cubic AsGa, tantalum at the gallium position (TaGa), charge +1, spin 1/2, about D2d symmetry, nucleus: As with 4 Ga at 2.44 to 2.46 Å, 6.2 Å from the atom with the most spin, mean of 8 alike by PBEsol on HSE06 geometries → quadrupole coupling eQVzz/h of ⁷⁵As 8.29 MHz, net spin on the atom (in its Voronoi cell) 0.004 electrons
4H-CSi, arsenic–chlorine defect pair (AsSi–ClC), 4H polytype, charge -1, spin 1/2, on the hexagonal site of C and the hexagonal site of Si, about C1 symmetry, nucleus: As with 3 C at 1.91 Å and 3 Si at 2.52 to 2.53 Å, part of the defect, 4.18 Å from the atom with the most spin by DFT-HSE06 → quadrupole coupling eQVzz/h of ⁷⁵As -204 MHz, field-gradient asymmetry η 0.05, net spin on the atom (in its Voronoi cell) 0.000 electrons